First-principles data

Task: estimate the HSE06 hybrid DFT result for a (001)-oriented slab of PbS (approximately 15 Å thick).
Answer: ionization energy 4.39 eV

Q: What does DFT (PBE) give for the (10-11) surface of In2S3 (R-3c) (8.2 Å film)?
A: The ionization energy is 6.73 eV.

Q: What does DFT (PBEsol) give for a neutral selenium antisite on the sulfur site in a sheet of MoSSe (36-atom host supercell) (remark: doubtful)?
A: The ionization energy is 5.97 eV.

Task: estimate the r2SCAN meta-GGA result for a (001) slab of anhydrite II (CaSO4) (slab thickness = 3.5 Å).
Answer: ionization energy 7.16 eV

Q: What does revTPSS give for the (010) surface of GaAl4Sb5 (Imm2) (10.9 Å film)?
A: The ionization energy is 4.80 eV.

Q: What does TPSS give for a (111) slab of Sr2FeH6 (Fm-3m) (slab thickness = 17.2 Å) (remark: doubtful)?
A: The ionization energy is 2.37 eV.

Task: estimate the DFT (PBE) result for a (101)-oriented slab of GeO2 (thickness of about 7 Å, with substitution of the outermost O by Se).
Answer: ionization energy 5.24 eV

Q: What does PBE0@PBE give for a (11-20) slab of LiCaAlF6 (P312) (slab thickness = 7.5 Å)?
A: The ionization energy is 10.68 eV.

Q: What does r2SCAN meta-GGA give for the (001) surface of Na3SbS4 (I-43m) (17.8 Å film)?
A: The ionization energy is 6.47 eV.

Q: What does RPBE give for the (010) surface of PbSO3 (P21/m) (8.0 Å film)?
A: The ionization energy is 5.73 eV.

Task: estimate the r2SCAN meta-GGA result for a 2D form of P.
Answer: ionization energy 6.40 eV

Task: estimate the optB86b-vdW result for a 2D form of InGaSe2 (P6_3mc) (layer count 1) (remark: doubtful).
Answer: ionization energy 6.01 eV

Q: What does DFT-LDA give for a (100) slab of GeTiO4 (Cmmm) (slab thickness = 9.7 Å)?
A: The ionization energy is 7.77 eV.

Task: estimate the DFT-LDA result for the (010) surface of Cd2SnO4 (Pbam) (10.0 Å film).
Answer: ionization energy 6.29 eV

Q: What does TPSS give for a (10-10) slab of wurtzite BP (slab thickness = 8.3 Å)?
A: The ionization energy is 5.09 eV.

Task: estimate the HSE06@PBE result for the (010) surface of AlBN2 (Cm) (6.7 Å film).
Answer: ionization energy 5.74 eV

Task: estimate the r2SCAN+rVV10 result for a sheet of VOBr (Pmmn) (1 layer).
Answer: ionization energy 5.43 eV

Q: What does WC give for a (11-20) slab of MgSnN2 (P-6m2) (slab thickness = 7.5 Å)?
A: The ionization energy is 4.52 eV.

Q: What does PBE+D3(BJ) give for a 2D form of BiInSb4Te9 (Cm) (layer count 1) (remark: doubtful)?
A: The ionization energy is 4.97 eV.

Task: estimate the DFT (PBEsol) result for the (11-20) surface of CdHgSe2 (P3m1) (6.5 Å film).
Answer: ionization energy 5.69 eV

Task: estimate the PBE+D3(BJ) result for a 2D form of Ti4N4Cl3Br (Fmm2) (2 layers thick) (remark: doubtful).
Answer: ionization energy 6.52 eV

Task: estimate the r2SCAN+rVV10 result for a 2D form of orthorhombic MoO3 (2 layers thick).
Answer: ionization energy 8.83 eV
Measurements on MoO3 (Pnma) find an ionisation energy of 9.5 eV.

Task: estimate the DFT-LDA result for a (11-20) slab of GaAlNP (R3m) (slab thickness = 10.3 Å).
Answer: ionization energy 4.55 eV

Q: What does DFT (PBEsol) give for a (11-20) slab of Hg2SSe (P3m1) (slab thickness = 8.5 Å)?
A: The ionization energy is 5.47 eV.